{"formula": "Fe2Lu3Si3", "sg": "Cmcm", "xc": "DFT-PBE", "maximum local spin moment [μB]": 0.000}